| compound | symmetry | method | result |
|---|---|---|---|
| tetragonal lithium bismuth fluoride (LiBiF4) | I41/a, #88 | r2SCAN+U | formation energy -2.81 eV/atom |
| monoclinic Bi3HO4S | P21/m, #11 | r2SCAN+rVV10 | calculated density 8.78 g/cm3; E_hull (compound itself excluded from the hull) 5 meV per atom; atomization energy per atom 3.88 eV/atom |